DFT results

According to r2SCAN, nickel(IV) oxide (NiO2) in #12 has a volume per atom of 8.8 Å³ per atom. According to r2SCAN, ZnAlP2N5 in Cm has a formation enthalpy of -0.69 eV/atom. At the r2SCAN+rVV10 with the gap of HSE06, with independent particles level, TaSb3O8 in #2 shows an imaginary refractive index k of the film at 193 nm of 1.28 and an optical constant n of the film at a wavelength of 193 nm of 2.64. At the r2SCAN level, the CaNd3Te4(10-17) surface in #166 shows an E_surf of 0.57 J/m^2. According to TASK, ramsdellite TiO2 in Pnma has a theoretical smallest vertical gap minus fundamental gap at the TASK level of 0.08 eV. According to r2SCAN, YGeSiH4BrF2 in #10 has a theoretical Kane energy EP of the lowest direct interband transition of 0.00 eV. At the Boltzmann equation in r2SCAN+U level, Ni4MnO5 in #166 (temperature: 300) (remark: without scattering by spins) shows an average lattice thermal conductivity at 300 K (r2SCAN+U) of 22.3 W/(m·K), a lattice thermal conductivity along the least conductive direction at 300 K (BTE, r2SCAN+U) of 22.19 W/(m·K) and a κ_lat anisotropy ratio (max/min) at 300 K from BTE calculations using r2SCAN with a Hubbard U correction of 1.01. At the r2SCAN level, the AgCuO2(110) surface in #14 shows an E_surf of 0.93 J/m^2. At the HSE06+D3 level, Li2Be2S3 in #166 shows a theoretical Eg^dir of 4.92 eV, a mass per unit volume of 2.09 g/cm³ and an energy above the convex hull of competing phases of 224 meV atom⁻¹. At the r2SCAN level, the (110) surface of Nb2MoSe in P42/nbc shows an electron work function of 3.85 eV. When HfN (Fm-3m) is measured, the formation enthalpy is -369.3 kJ/mol (298 K). According to PBEsol, hafnium mononitride (HfN) in #194 has a formation enthalpy of -1.88 eV/atom. At the HSE06 level, gallium sesquisulfide (Ga2S3) in #166 shows a valence-band Nv*K* at the HSE06 level of 13.6, a HSE06 hole effective mass along the lightest direction of 0.31 mₑ, a HSE06 hole effective mass along the heaviest direction of 2.86 mₑ, a HSE06 minimum direct VB1–VB2 splitting near the VBM of 0.11 eV, an assured HSE06 complexity factor for holes of 10.4 and an assured m*_DOS,h (HSE06) of 3.25 mₑ.